Calculated properties

amorphous In-Zn oxide (In:Zn = 1:3), Zn atom (bonded to 4 O; 2.64 Å from the defect) (the lower in coupling of 2 such) at interstitial H (charge +1; as a hydroxyl; nearest metals Zn at 2.5 Å, Zn at 2.5 Å, Zn at 2.6 Å, Zn at 2.6 Å and Zn at 2.6 Å) / HSE06 on r²SCAN geometries (remark: such values missed their lab check; a learned potential made the glass; includes a lasting rearrangement of the glass) / ⁶⁷Zn C_Q -27.5 MHz
nickel boride (Ni2B) in I4/mcm / RPBE (remark: not checked against measurements) / EPC constant λ 0.211 / λ_tr along the a axis 0.213 / λ_tr,c 0.205 / ω_log 26.1 meV
Sc adatom on free-standing monolayer h-BN / dielectric-dependent range-separated hybrid r²SCAN (remark: the electrons may not be bound; the conduction band edge is a weakly bound state; such values missed their lab check) / (-/0) thermodynamic transition level below the conduction band edge 1.03 eV
the gas-phase reaction Ga(NMe2)2(OiPr) → Ga(NMe2)2 + OiPr / CCSD(T)//PBE0-D3(BJ) (remark: not checked against measurements) / bond dissociation energy at 298 K (as an enthalpy) 395.4 kJ mol⁻¹
(101) surface of α-cristobalite SiO2 with a single-silanol density of 4.9 nm⁻², C atom (in C8H13HfO; bonded to 3 H and O) of the adsorbed product of the step O-H* + Hf(MeCp)2Me(OMe) → O-Hf(MeCp)Me(OMe)* + MeCpH, adsorbed at a surface density of 0.61 × 10¹⁴ per cm² / r²SCAN ΔSCF on r²SCAN+rVV10 geometries (remark: not checked against measurements; the product may have lower forms) / core-level C 1s binding-energy shift (relative to C bonded to 3 H and O in gaseous Hf(MeCp)2Me(OMe)) 0.18 eV / initial-state part of the C 1s shift (relative to C bonded to 3 H and O in gaseous Hf(MeCp)2Me(OMe)) 0.71 eV / final-state (screening) part of the C 1s shift (relative to C bonded to 3 H and O in gaseous Hf(MeCp)2Me(OMe)) -0.53 eV
amorphous TiO2 surface with an OH density of 4.1 nm⁻², reaction AcOH → OAc* + H* (by O-H scission; AcOH = acetic acid), 1.46 nm² supercell, gas pressure 10 Pa / transition-state theory on ωB97M-V//r²SCAN+rVV10 (remark: r2SCAN+rVV10 missed its lab check on sticking probabilities; one patch of a glass that a learned potential made; with estimated vibrations) / log10 of the first-order rate constant for reaction of the adsorbed species, in s⁻¹, at 250 °C 10.4
reaction HBr* → Br* + H* on Si-terminated C54-TiSi2(111) precovered with 8.8 Br per nm², supercell area of 1.36 nm² / rev-vdW-DF2 (remark: this method missed its lab check on clean surfaces' barriers; the surface itself rearranges; an adsorbed state may be short-lived; the layer has a lower arrangement that the search missed; the layer rearranges into a higher form than its reference, and a lower one may exist; the search may have missed a lower arrangement of the layer; may include a further rebuilding of the surface; the layer is metastable) / E_a from the adsorbed reactant 0.88 eV
amorphous InGaZnO4 of low density (5.24 g/cm³), Zn atom (bonded to 5 O at 2.00 to 2.18 Å), defect-free, quenched sample 2 / HSE06 on r²SCAN geometries (remark: such values missed their lab check; a learned potential made the glass; the sign means little, as η is near 1) / ⁶⁷Zn C_Q -20.9 MHz
Si(100)-(2×1), with one H on each dimer atom, band of the Si-H stretch of SiH bonded to three Si (2 modes per cell) at the reacting site after the step Si-H* + RuCp2 → Si-Ru(C5H5)* + CpH, 1.2 nm² cell / DFT-PBEsol (remark: not checked against measurements; the product may have lower forms; rough, from few k-points) / per-cell infrared absorption intensity summed over x and y in the surface plane 150 km/mol
single Co adatom on Mo(110) with W in a quarter of its top layer / r²SCAN+rVV10 (remark: functionals disagree on its spin; the added element's arrangement is assumed) / nearest Mo neighbor distance in the transition-state geometry of the most favorable hop 2.40 Å / height h at the TS of the most favorable hop, above the top atom of the clean surface 1.92 Å / QTAIM (Bader) charge at the saddle point of the lowest-barrier hop -0.13 e / absolute value of the Hirshfeld-projected spin moment on the adatom, easiest-hop TS 2.03 Bohr magnetons
Si(OEt)4 adsorbed on amorphous Al2O3 with 7.2 F per nm², not dissociated, surface concentration 0.45E14 cm-2 / r²SCAN+rVV10 (remark: one small patch, and a learned potential made the glass; the surface is metastable, as it has a lower form) / surface deformation energy 0.96 eV / distortion energy of the adsorbate, E_dist,ads 0.40 eV / interaction energy (E_int) of the distorted fragments, adsorbate and surface -3.61 eV / E_c^nl contribution to E_ads -0.67 eV
clean GaN(0001)-(2×2) surface with Ga adatoms, neutral P atom on N's site, 1.05 nm² supercell / rev-vdW-DF2//r²SCAN+rVV10 (remark: r2SCAN+rVV10 missed its lab check; includes a rearrangement of the surface) / segregation energy to the 4th atomic layer from the 6th (negative = energetically favored) -0.41 eV
RuAl in Pm-3m, free-standing 1.84 nm diameter [100] nanowire, 60 atoms per repeat, as Al30Ru30 / PBEsol on rescaled r²SCAN geometries (remark: this method missed its lab check on elements' work functions) / Φ 4.38 eV
the aqueous cleavage of the Si-C bond of Si(OH)2F-CH3 (a cluster model of a low-k organosilicate) by water, 3 further explicit waters, in pure water, an alternative to the lowest path found, associative path / ωB97M-V/C-PCM//B3LYP-D4 (remark: this method missed its lab check) / free energy of activation ΔG_act (25 °C, max. rise from reactants or any prior minimum) 190.7 kJ mol⁻¹
homogeneous gas reaction in which Co(CO)3 oxidatively adds H2O to afford CoH(OH)(CO)3 / PW6B95-D3(BJ)//ωB97X-D3(BJ) (remark: the same calculation in ωB97M-V missed its lab check on activation energies) / activation enthalpy at 298 K relative to the separated reactants on the doublet surface 106.3 kJ mol⁻¹
amorphous MoO3 with 4.1 × 10¹⁴ OH/cm² (model of Mo native oxide), inhibitor layer of trimethoxy(propyl)silane (bound by Si(nPr)(OMe)3 → SiC5H13O2* + CH3O*), surface cell area 1.46 nm² / HSE06-D3(BJ)//r²SCAN+rVV10 (remark: r2SCAN+rVV10 missed its lab check on layers' densities and losses; not fully relaxed; one patch of a glass that a learned potential made; the reference surface relaxed to a lower form) / stepwise reaction energy per added molecule for a coverage increase from 0.7 to 1.4 molecules/nm² -0.99 eV / stepwise reaction energy per added molecule for a coverage increase from 1.4 to 2 molecules/nm² -0.33 eV